Crystal	Symmetry	System	Functional	Remark	Formation energy [eV]
AgInSeO5	C2/c	neutral vacant In site, 32-atom host supercell, chemical potentials taken from the elemental phases	GGA-PBEsol	doubtful	6.12
ordered InP0.6Sb0.4	C2	neutral vacant In site (site 3 of 3), 40-atom host supercell, chemical potentials taken from the elemental phases	GGA-PBEsol	doubtful	3.17
RhNiZn2	Fm-3m	neutral vacant Zn site, 32-atom host supercell, chemical potentials taken from the elemental phases	GGA-PBEsol	-	2.72
KLuW2O8	C2/c	neutral O vacancy (site 4 of 4), 24-atom cell, from the pure elements	r²SCAN	-	5.90
V7Ru	Im-3m	neutral Ru on the vanadium site (next to 2 Ru and 6 V), supercell of 32 atoms, under ruthenium-rich conditions	r2SCAN-L	doubtful: it includes the strain energy of another functional's geometry	-0.94
scandium digermanide	C2/c	neutral vacant Ge site (site 1 of 3), supercell of 48 atoms, under germanium-rich conditions	MACE-MPA-0 (machine-learned potential)	-	1.11
MgPb2S3	Immm	neutral S-on-Pb antisite, 30-atom cell, from the pure elements	r²SCAN	-	3.67
Cu2GeSeTe2	Cmc21	neutral vacant Te site, 36-atom host supercell, chemical potentials taken from the elemental phases	GGA-PBEsol	doubtful: it relaxed to a cell whose proportions differ from the given one's by over 8%	1.37
V9S8	P1	neutral vacant vanadium site (site 5 of 9), supercell of 34 atoms, under vanadium-rich conditions	PET-OMat-S (machine-learned potential)	-	1.52
Y2Pt3CuGe4	P-4m2	neutral Cu-on-Y antisite, 30-atom cell, from the pure elements	r2SCAN+SOC	doubtful: it includes the strain energy of another functional's geometry	4.53
In3AlAs2Sb2	P1	neutral vacant In site (site 1 of 3), 32-atom host supercell, chemical potentials taken from the elemental phases	r2SCAN+D4	doubtful	2.77
Mg3Zn8Sn	P3m1	neutral Zn on the Mg site (next to 3 Mg, 1 Sn and 12 Zn), 36-atom host supercell, chemical potentials taken from the elemental phases	GGA-PBEsol	-	0.68
NiAgAl2	P4/mmm	neutral Ni on the Ag site, 32-atom host supercell, chemical potentials taken from the elemental phases	LDA	doubtful: it includes the strain energy of another functional's geometry	-0.34
Ga4Al3As7	R3	neutral Al-on-Ga antisite (site 2 of 2), 42-atom cell, from the pure elements	HSE06	doubtful: it includes the strain energy of another functional's geometry	-0.33
Ti4RhPd	P4/mmm	neutral Rh vacancy, 54-atom cell, from the pure elements	MACE-MPA-0 (machine-learned potential)	-	2.61
σ-nickel diphosphate	-	neutral vacant O site (site 1 of 4), 44-atom host supercell, chemical potentials taken from the elemental phases	GGA-PBEsol	not the ground state	3.72
Ca2CdAs2	Cmc21	neutral vacant As site (8-fold site), 30-atom host supercell, chemical potentials taken from the elemental phases	r²SCAN	-	3.26
Pd12Ag3Ge	P4/mmm	neutral Ge on the Pd site (site 1 of 5), 32-atom host supercell, chemical potentials taken from the elemental phases	r²SCAN	-	-1.11
Y8InSn5	I-4	neutral vacant Y site (site 2 of 2), 28-atom host supercell, chemical potentials taken from the elemental phases	GGA-PBEsol	-	2.91
tritin tetroxide	Pbam	neutral vacant O site (site 2 of 2), supercell of 42 atoms, under tin-rich conditions	PET-OMAD-S (machine-learned potential)	doubtful: it relaxed to a cell whose proportions differ from the given one's by over 8%	1.36
Ta5NbW6	Immm	neutral vacant Ta site (site 1 of 3), 24-atom host supercell, chemical potentials taken from the elemental phases	r2SCAN+SOC	doubtful: it includes the strain energy of another functional's geometry	5.17
Bi3SbSe3Te3	Cm	neutral Sb on the Bi site (site 1 of 3), 30-atom host supercell, chemical potentials taken from the elemental phases	HSE06+D3(BJ)	doubtful: it includes the strain energy of another functional's geometry	0.40
Ba4Au5Ge3	Cm	neutral vacant Ge site (next to 3 Au and 1 Ge), 36-atom host supercell, chemical potentials taken from the elemental phases	GGA-PBEsol	-	1.35
ordered InAs0.2Sb0.8	Cm	neutral vacant Sb site (site 1 of 4), 30-atom host supercell, chemical potentials taken from the elemental phases	GGA-PBEsol	doubtful	2.14
indium(III) arsenide	-	neutral H interstitial, supercell of 32 atoms, under arsenic-rich conditions	GGA-PBEsol	doubtful	1.09
Na2Li2HfO4	C2/m	neutral vacant Li site, 27-atom host supercell, chemical potentials taken from the elemental phases	SevenNet-l3i5+D3(BJ) (machine-learned potential)	-	4.14
Ni12P5	P-1	neutral Ni vacancy (12-fold site), 34-atom cell, P-rich	HSE06	doubtful: it includes the strain energy of another functional's geometry	0.11
Mg2Cu5Ga4	Fmmm	neutral Cu on the Mg site, 33-atom host supercell, chemical potentials taken from the elemental phases	SOGGA	doubtful: it includes the strain energy of another functional's geometry	0.82
ZrTiGeSi3	C2221	neutral vacant Si site (10-fold site), 36-atom host supercell, chemical potentials taken from the elemental phases	r2SCAN+rVV10	doubtful: it includes the strain energy of another functional's geometry	1.67
Ba2Fe2OSe2F2	I4/mmm	neutral Fe interstitial, 36-atom cell, from the pure elements	LDA	doubtful: it includes the strain energy of another functional's geometry	4.13
Cd3ZnS3Se	Amm2	neutral Cd self-interstitial, 32-atom host supercell, chemical potentials taken from the elemental phases	TM	doubtful: it includes the strain energy of another functional's geometry	1.88
Ni5AuSn2	Ama2	neutral vacant Au site, 48-atom host supercell, chemical potentials taken from the elemental phases	vdW-DF2	doubtful: it includes the strain energy of another functional's geometry	-1.93